Computed values

Crystal	Case	Method	Remark	Electron potential energy in vacuum outside the positive polar surface minus that outside the negative one [eV]
freestanding ZrO2 membrane with (011) faces and 8 cation layers, derived from the polar oIII polymorph (Pca2_1)	c-axis polarization, per 38 Å² cell: 1 extra OH⁻ on the positive side, 1 extra H⁺ on the negative side	r2SCAN on r2SCAN+rVV10 geometries	not checked against measurements; sensitive to the arrangement of H	1.15
freestanding Hf0.5Zr0.5O2 membrane with (101) faces and 8 cation layers, derived from the polar oIII polymorph (Pca2_1)	[001] polar axis, Hf and Zr on alternating atomic planes, H2O adsorbed on both surfaces at 1 per 37 Å² each	r2SCAN on r2SCAN+rVV10 geometries	not checked against measurements; it may have no barrier to the lower form; sensitive to the arrangement of H; only metastable	-1.91
a free-standing (011) film of 6 cation layers cut from polar orthorhombic (Pca21) HfO2	polar axis c, with 1 × (OH⁻ added on the positive face and H⁺ added on the negative face) per 37 Å² cell	PBEsol on r2SCAN+rVV10 geometries	not checked against measurements; sensitive to the arrangement of H	1.05